Calculated properties

| compound | symmetry | theory | result |
|---|---|---|---|
| tetragonal CuGa2Pt6 | P42/mnm | DFT-r2SCAN | enthalpy of formation -0.40 eV atom⁻¹ |
| monoclinic F6MoSn | C2/m | r2SCAN+U shifted to the HSE06 gap | calculated blueshift of the absorption onset from the bandgap 2.54 eV; photon energy hν at the 10 per micron onset of direct absorption 4.83 eV; direct-transition absorption coefficient α(589 nm) 0.092 per μm; ideal PCE at 0.5 μm absorber thickness (direct transitions only) 3.2 % |
| hexagonal CoZn2Zr6 | P-62m | DFT-r2SCAN | intraband plasma frequency 2.75 eV; Fermi velocity vF (rms) 2.22 ×10⁵ m/s; resistivity–mean free path product (ρλ) 17.6 ×10⁻¹⁶ Ω m²; minimum plasma energy ħω_p 1.85 eV; Drude plasma energy (maximum over directions) 3.98 eV; ρλ along the most favorable axis 10.2 ×10⁻¹⁶ Ω m² |
| monoclinic AlBa3N3 | P21/c | DFT-r2SCAN | elastic constant C11 82.5 GPa; elastic constant C12 48.5 GPa; elastic constant C13 55.0 GPa; elastic constant C22 85.4 GPa; elastic constant C23 44.4 GPa; elastic constant C33 124 GPa |
| Ca3Pd2As4 | C2/m | DFT-r2SCAN | Bader partial charge averaged over Ca sites 1.40 e; Bader partial charge averaged over Pd sites -0.46 e; Bader partial charge averaged over As sites -0.82 e |
| HfPdIn5 | P4/mmm | DFT-r2SCAN | volume-normalised absorption cross-section of a small spherical particle in water over 400–700 nm 13 μm²/μm³; volume-normalised absorption cross-section of a small spherical particle in water over 700–1350 nm 4.4 μm²/μm³ |
| trigonal GdO6SbTi | P312 | DFT-r2SCAN | valence-band effective DOS at 300 K 5.5e+20 cm^-3; separation of the two highest valence bands in the VBM spin channel 0.00 eV; E_VBM − E_VBM(opposite spin) 0.06 eV |
| VFe2Pd6 | C2/m | DFT-r2SCAN | Bader partial charge averaged over V sites 1.14 e; Bader partial charge averaged over Fe sites 0.65 e; Bader partial charge averaged over Pd sites -0.41 e |